Calculated properties

Boltzmann equation in r²SCAN+U gives the yttrium manganese iron oxide YMnFeO<sub>5</sub> (Pbam) (remark: without scattering by spins) a κ<sub>L</sub>,max/κ<sub>L</sub>,min at 300 K from the r²SCAN+U phonon BTE of 1.75, a minimum over directions of the lattice thermal conductivity κ<sub>l</sub> at 300 K from Boltzmann transport using r2SCAN with a Hubbard U correction of 7.10 W m-1 K-1 and a κ<sub>l</sub>,avg at T = 300 K from r²SCAN+U of 9.92 W m-1 K-1.
r²SCAN+U predicts that the iron gold oxide FeAuO<sub>2</sub> (R-3m) has a net magnetization of 0.00 μ_B/atom.
r²SCAN, from the optical spectrum predicts that Mg3VO2N2 (R-3m) has a Drude plasma frequency of 0.92 eV.
r²SCAN+rVV10 predicts that the zinc tin oxide ZnSnO<sub>2</sub> (Cmc2<sub>1</sub>) has a net magnetization of 0.00 μ_B/atom.
r²SCAN gives chalcopyrite-type ZnSiP<sub>2</sub> (temperature: 300, grain: 20) a κ<sub>L</sub> along c at 300 K (r2SCAN-BTE) of 27.88 W m-1 K-1.
r²SCAN+U gives Cs12Cu5V6O24 (P-1) a density of 4.12 g/cm^3 and an energy above the convex hull of competing phases of 31 meV/atom.
r²SCAN gives TiTa<sub>3</sub>Al<sub>3</sub> intermetallic (P-6m2) a net magnetization of 0.00 μ_B/atom.
Ziman's formula (on r²SCAN's electron-phonon coupling, with PBEsol's spin-orbit correction) predicts that ScPt<sub>2</sub>Al intermetallic (P6<sub>3</sub>/mmc) (spin-orbit: if heavy) has a d ln ρ<sub>e</sub>-ph/dT at T = 300 K (r2SCAN, SOC-corrected where applicable) of 0.367 % per K.
r²SCAN's bands fitted to HSE06's (with spin-orbit coupling) predicts that the zinc gold indium telluride Zn<sub>2</sub>AuInTe<sub>4</sub> (I-4) has an E<sub>g</sub> used (HSE06+SOC) of 0.73 eV.
r²SCAN gives the (101) surface of Ga2Al2Sb3As (C2) an ionization energy of 5.04 eV.
r²SCAN gives the (112) face of tantalum copper silicide TaCuSi (Pnma) a surface energy σ of 2.10 J m⁻².
r²SCAN predicts that the (10-12) face of scandium hafnium zirconium nitride ScHfZrN<sub>3</sub> (P3m1) has a surface energy σ of 1.60 J m⁻².
r²SCAN, from the optical spectrum predicts that Mg<sub>8</sub>Ti<sub>3</sub>TaCO<sub>7</sub>N<sub>4</sub> (P3m1) has a Drude plasma frequency of 2.90 eV.
an independent-particle absorption spectrum (r²SCAN+rVV10, shifted to HSE06's gap) gives the barium gallium telluride BaGa<sub>4</sub>Te<sub>7</sub> (Pmn2<sub>1</sub>) an E(α = 1 μm⁻¹) of 1.91 eV, an independent-particle birefringence Δn in the long-wavelength limit of 0.179, a polarization-dependent absorption edge shift of 0.33 eV, a zero-frequency IPA refractive index n(0) of 2.94, a high-frequency dielectric constant ε<sub>∞</sub> in the independent-particle approximation of 8.65 and a photovoltaic efficiency limit for an absorber thickness of 50 nm of 11.2 %.
r²SCAN predicts that zinc-blende ZnS (F-43m) has a density of 4.13 g/cm^3, an energy above the convex hull of competing phases of -599 meV/atom and a cohesive energy of the solid of 3.19 eV per atom. When it is measured, the density is 4.04 g/cm³ (sphalerite, 298 K) and the cohesive energy is 609 kJ/mol (zinc blende).
HSE06 gives the palladium hafnium sulfide Pd<sub>2</sub>HfS<sub>6</sub> (R-3m) a computed minimum direct energy gap of 1.22 eV.
r²SCAN gives the cesium yttrium bismuth telluride Cs<sub>2</sub>YBiTe (Pbcm) a density of 4.42 g/cm^3, an energy above the convex hull of competing phases of 110 meV/atom and a cohesive energy of the solid of 3.09 eV per atom.
r²SCAN gives the thulium sulfide Tm<sub>26</sub>S<sub>33</sub> (Cm) a density of 6.87 g/cm^3, an energy above the convex hull of competing phases of 27 meV/atom and a density of states at the Fermi level of 0.27 per eV per atom.
r²SCAN predicts that PbHfSiO<sub>5</sub> (P-1) has a compression modulus of 91 GPa.
r²SCAN+U predicts that SrMn(CO3)2 (R-3) has a lowest optical phonon frequency of 65 cm⁻¹.
r²SCAN+U gives the magnesium nickel oxide MgNiO<sub>2</sub> (P4/nmm) a net magnetization of 0.00 μ_B/atom.
PBEsol predicts that rock-salt LaTe (wavelength: 633, thickness: 10) has an a* minus b* in the CIE L*a*b* colour space of 11.
Meep, on r²SCAN+U with the gap of HSE06 gives the copper tantalum oxide CuTaO<sub>3</sub> (R-3c) a wire-grid extinction ratio (ER) at λ = 193 nm of 33.9 dB and a WGP transmittance at 193 nm of 24 %.
r²SCAN predicts that filled skutterudite PrRu4P12 has an enthalpy of formation of -0.74 eV per atom.
r²SCAN predicts that YRh4Cd (F-43m) has a V/N of 16.9 Å3/atom.
HSE06 predicts that NaMo<sub>3</sub>Tc<sub>3</sub>Te<sub>3</sub>Se<sub>5</sub> (P1) has a computed minimum direct energy gap of 1.41 eV.
HSE06 gives BaZnOS (Cmcm) a net magnetization of 0.00 μ_B/atom.
r²SCAN+rVV10 gives CuTa4Se8 (F-43m) a net magnetization of 0.07 μ_B/atom.
r²SCAN predicts that CoNi<sub>2</sub> intermetallic (I4/mmm) has a rigidity modulus of 102 GPa and a tensile modulus of 266 GPa.
r²SCAN gives the scandium aluminum zirconium nitride Sc<sub>2</sub>AlZr<sub>2</sub>N<sub>5</sub> (C2/m) (spin-orbit: if heavy) a line resistivity at 8 nm linewidth and 300 K (square cross-section, r2SCAN with any spin-orbit coupling correction) of 34.0 μΩ-cm.
r²SCAN predicts that the actinium oxide Ac<sub>2</sub>O<sub>3</sub> (P-3m1) has a rigidity modulus of 40 GPa and a tensile modulus of 107 GPa.
r²SCAN gives 211 MAX phase V<sub>2</sub>AlC (spin-orbit: if heavy) an electrical resistivity due to phonon scattering at 300 K in the direction of highest conductivity (r²SCAN plus any spin-orbit coupling correction) of 13.73 μΩ-cm, a resistivity anisotropy ρ<sub>max</sub>/ρ<sub>min</sub> (r2SCAN, with any spin-orbit correction) of 4.52, a ρ<sub>ph</sub>(77 K) from Ziman's resistivity formula of 1.08 μΩ-cm, a d ln ρ<sub>e</sub>-ph/dT at T = 300 K (r2SCAN, SOC-corrected where applicable) of 0.458 % per K, a Drude relaxation time at 300 K (r2SCAN, with any spin-orbit correction) of 15.6 fs and an ω<sub>p</sub> (r2SCAN + SOC correction, if any) of 4.11 eV.